DFT results

TiTaW2 (P4mm), neutral H interstitial, 32-atom cell, from the pure elements by r²SCAN+SOC (remark: doubtful: it includes the strain energy of another functional's geometry) => formation enthalpy -0.65 eV
MgAl₂Se₄ (I4̄, No. 82), V_Se[0] center, 56-atom cell, from the pure elements by r²SCAN+D4 (remark: doubtful: it includes the strain energy of another functional's geometry) => formation enthalpy 3.85 eV
Sc5As4Se (I4/m), (110) surface, 12.1 Å film by HSE06 (remark: doubtful: it includes the strain energy of another functional's geometry) => surface formation energy 1.20 J/m²
La₂GeS₅(100) (Pbam, No. 55), 11.6 Å film by r²SCAN+rVV10 => surface formation energy 0.70 J/m²
Mo₂V₂S₅Se₃ (P1, No. 1), Sb_Mo center (next to 3 S and 3 Se), 1 in 4 by r²SCAN+D3(BJ) (remark: doubtful: a missing or small moment may come from starting with too little spin, or none) => average DOS within approximately ±0.4 eV of the Fermi level 0.495 states/eV per atom
Mg4ZnIn5 (P4/mmm), (110) surface, 6.7 Å film by LDA (remark: doubtful: it includes the strain energy of another functional's geometry) => surface formation energy 0.70 J/m²
D03 triiron silicide, Rh_Fe center (next to 8 Fe), 1 in 24 by r2SCAN => length of lattice vector a 5.653 angstrom, avg. dopant–NN distance (8 neighbors) 2.490 angstrom, ΔV/V (per-atom volumes) 1.706 %
Zr₆RuIn (R3̄, No. 148), V_Ru[0] center, 32-atom cell, from the pure elements by r²SCAN+D3(BJ) (remark: doubtful: it includes the strain energy of another functional's geometry) => formation enthalpy 2.95 eV